First-principles data

CaIn2Si2 (space group P4mm, tetragonal) | DFT (PBEsol) | volume: 27.1 Å³ per atom
InAl2As3 (space group C222, orthorhombic) | DFT (PBEsol) | volume: 24.5 Å³ per atom